Calculated properties

## a shorted capacitor of wurtzite Al0.86Sc0.14N (0001) between MoSi2(110) electrodes, 8 cation planes thick, ordered alloy with zigzag chains of the rarer cation, tetragonal MoSi2 strained to fit the film, abrupt single-domain model, planes counted from the interface that the polarization points away from
r2SCAN+rVV10 results
remark: not checked against measurements; the electrode is strained by up to 7.5%; an electrode reconstructed
density of states at the Fermi level in cation plane 7: 0.0094 per eV per cation
density of states at the Fermi level in cation plane 8: 0.032 per eV per cation

## low-cristobalite SiO$_{2}$(101) (single-silanol coverage: 4.9 nm⁻²), band of the Hf-Cl stretch of Cl bonded to Hf (the higher in wavenumber of 2 such; one mode per cell) at the reacting site after the step Si-O-H* + HfCl4 → Si-O-HfCl3* + HCl (earlier: SiCl4 binds at O-H and loses Cl as HCl, then H2O replaces the grafted group's Cl with OH, releasing HCl (three times)), computational cell 1.6 nm² in area
PBEsol results
remark: not checked against measurements; the product may have lower forms; less sure, as it couples to atoms that were held
infrared intensity (per cell, field normal to the surface): 27 km/mol

## tetragonal (P42/nmc) HfO2 with Nd on 6.25% of the cation sites and compensating vacancies on 1.56% of the O sites, clamped to the polar phase's (001) plane at 0% biaxial strain, in its own lowest orientation, one quasi-random Hf30Nd2O63 cell
PBEsol results
remark: not checked against measurements; the tetragonal cell is distorted, and is tetragonal only on average
mean optical permittivity: 5.12

## hydroxylated (0001) surface of α-Al$_{2}$O$_{3}$ with a bridging OH density of 15.3 nm⁻², surface O atom (bonded to H and 2 Al, and to Al of the adsorbate; donating 2 H bonds to O; 0.1 Å above the adsorbate-free surface's top heavy atom) beside intact adsorbed Al(OiPr)3, 0.73 nm⁻² coverage
r2SCAN on r2SCAN+rVV10 geometries results
Bader charge of O (ground state): -1.55 e
Bader charge of O (with the core hole, counting its charge): -0.94 e